Simulation summary

At the r2SCAN+U level, monoclinic MgV$_3$O(PO$_4$)$_3$ [P2$_1$/m, No. 11] shows a spin splitting between the valence band edges of 0.25 eV and a CBM offset between the two spin channels of 0.49 eV.
At the r2SCAN+rVV10 level, triclinic C$_{10}$H$_{14}$B$_2$Cl$_4$MnN$_2$O$_4$ [P$\bar{1}$, No. 2] shows a mean atoms-in-molecules (AIM) charge on Cl of -0.75 e.
At the r²SCAN level, orthorhombic Sr$_2$PdGa$_5$ [Cmcm, No. 63] shows a C$_{abs}$/V of a small sphere in water (400–700 nm) of 16 μm²/μm³ and a C$_{abs}$/V of a small sphere in water (700–1350 nm) of 4.3 μm²/μm³.
At the r²SCAN level, orthorhombic V$_2$Mo$_5$Cr [Pbam, No. 55] shows a V 3d contribution to N(E$_F$) in states per eV per V atom of 0.40, a Mo 4d contribution to N(E$_F$) in states per eV per Mo atom of 0.32 and a Cr 3d contribution to N(E$_F$) in states per eV per Cr atom of 0.50.
At the r2SCAN+rVV10 level, rhombohedral MgGa$_2$Se$_2$S$_2$ [R$\bar{3}$m, No. 166] shows a Ga 4s orbital occupancy per atom of 1.0, a centroid of the occupied Ga 4s PDOS (E$_{VBM}$ = 0) of -7.32 eV, a Ga 4p orbital occupancy per atom of 1.7, a Se 4p orbital occupancy per atom of 4.4, a centroid of the occupied Se 4p PDOS (E$_{VBM}$ = 0) of -2.76 eV and a S 3p orbital occupancy per atom of 5.1.
According to r2SCAN+rVV10, La3YSb2 [Ibam] has a zz component of the Y electric-field-gradient tensor in its principal axis system of -3.30 ×10²¹ V/m², a η of the EFG at Y of 0.57, a zz component of the Sb electric-field-gradient tensor in its principal axis system of 3.77 ×10²¹ V/m², a η of the EFG at Sb of 0.13, a Sb quadrupolar coupling magnitude of 49.5 MHz and a highest NQR transition frequency for Sb of 14.8 MHz.
According to r²SCAN, tetragonal BaNiRuP$_2$ [I$\bar{4}$m2, No. 119] has a C$_{abs}$/V of a small sphere in water (400–700 nm) of 20 μm²/μm³ and a C$_{abs}$/V of a small sphere in water (700–1350 nm) of 9.0 μm²/μm³.
At the HSE06 level, monoclinic C$_{12}$H$_{14}$N$_6$O [Cc, No. 9] shows a computed VBM–CBM gap of 5.73 eV.
According to r²SCAN, monoclinic Tl$_3$Cu$_3$V$_2$S$_8$ [C2, No. 5] has a centroid of the occupied V 3d PDOS (E$_{VBM}$ = 0) of -2.89 eV, a S 3p orbital occupancy per atom of 4.6 and a centroid of the occupied S 3p PDOS (E$_{VBM}$ = 0) of -3.04 eV.
According to r2SCAN+U+rVV10, monoclinic RbCoMoCl$_6$ [C2, No. 5] has a net spin moment of 0.00 μB per atom.
According to r²SCAN, hexagonal CaPd$_4$In$_6$ [P$\bar{6}$m2, No. 187] has an Im ε$_{inter}$ at ħω = 0.5 eV of 111, an Im ε$_{inter}$ at ħω = 0.75 eV of 77, an Im ε$_{inter}$ at ħω = 1 eV of 36, an Im ε$_{inter}$ at ħω = 1.25 eV of 29, an Im ε$_{inter}$ at ħω = 1.5 eV of 24 and an Im ε$_{inter}$ at ħω = 2 eV of 13.
According to r2SCAN+rVV10, trigonal Y$_3$TeSe$_2$ [P$\bar{3}$m1, No. 164] has a computed E$_{gap}$ with SO coupling of 0.00 eV.